Simulation summary

[SOGGA] Ti2TaSi6 in C222: mean density of states in a window of roughly ±0.4 eV centred on EF = 0.318 states/eV per atom
[PBEsol] Au2CuIn2Sn in P-4m2, No. 115: mean density of states in a window of roughly ±0.4 eV centred on EF = 0.369 states/eV per atom